DFT results

Formula & Symmetry & System & Theory & Remark & Result & experiment \\
\hline
tetragonal FeBi$_2$ & I4/mcm, no. 140 & - & r2SCAN meta-GGA & - & largest atomic moment 2.98 μB; magnetisation 0.00 T; size of the spin polarisation at Fermi level 0.00 %; lead of parallel spins over the best other order -16 meV per magnetic atom & - \\
triclinic Bi$_7$Zn$_{16}$GaV$_8$O$_{48}$ & P1, no. 1 & - & HSE06 hybrid DFT & - & calculated band gap with spin-orbit coupling 3.90 eV & - \\
orthorhombic Ho$_2$Rh$_3$Si$_5$ & Ibam, no. 72 & (101) surface & r2SCAN meta-GGA & - & surface energy 1.43 J/m2 & - \\
monoclinic Ba$_8$FeNb$_7$O$_{28}$ & Cm, no. 8 & - & r2SCAN meta-GGA & the magnetic order is undecided & largest atomic moment 2.08 μB; magnetisation 0.04 T; lead of parallel spins over the best other order 0.0 meV per magnetic atom & - \\
rhombohedral MgNi$_6$Si$_4$ & R$\bar{3}$m, no. 166 & - & r2SCAN meta-GGA & - & formation energy -0.41 eV/atom & - \\
monoclinic HgMoO$_4$ & C2/c, no. 15 & (010) surface & r2SCAN meta-GGA & - & surface energy 0.36 J/m2 & - \\
tetragonal Os$_2$Si$_3$ & P$\bar{4}$c2, no. 116 & - & HSE06 hybrid DFT & - & calculated band gap 1.26 eV & Os2Si3 (Ru2Si3 type, orthorhombic, Pbcn): band gap 2.3 eV (300 K, direct) \\
tetragonal Fe$_8$Ga & I4/mmm, no. 139 & - & r2SCAN meta-GGA & - & net magnetic moment 2.32 μB/atom & - \\
monoclinic Zr$_8$N$_7$ & C2/m, no. 12 & - & r2SCAN+rVV10 & - & bulk modulus 241 GPa & - \\
trigonal Rh$_3$Zn$_2$Sb & P$\bar{3}$m1, no. 164 & (11$\bar{2}$0) surface & RPA, on RPBE's structures & - & adsorption energy of H in the RPA -0.46 eV; adsorption energy of CO in the RPA -1.38 eV; adsorption energy of H less that of CO in the RPA 0.92 eV & - \\
triclinic Zn$_{15}$BeGa$_8$O$_{16}$N$_8$ & P1, no. 1 & - & B3LYP & - & calculated band gap 2.99 eV & - \\
monoclinic TaNb$_5$C$_6$ & C2/m, no. 12 & (131) surface & r2SCAN meta-GGA & - & surface energy 1.59 J/m2 & - \\
yttrium aluminum garnet (Y$_3$Al$_5$O$_{12}$) & - & - & r2SCAN meta-GGA & - & hole self-trapping energy 0.663 eV; depth of the self-trapped hole's level 2.07 eV & - \\
tetragonal ThSnSe & P4/nmm, no. 129 & (111) surface & r2SCAN+rVV10 & - & work function 3.28 eV & - \\
BaPdSb2 & Cmcm & - & r2SCAN+rVV10 & - & formation energy -0.92 eV/atom & - \\
hexagonal Hf$_5$Si$_3$ & P6$_3$/mcm, no. 193 & - & r2SCAN+rVV10 & - & net magnetic moment 0.00 μB/atom & - \\